Computed values

At the GGA-PBEsol level, AlAuTeSe (space group P4mm, No. 99) shows an E_f of -0.2 eV/atom.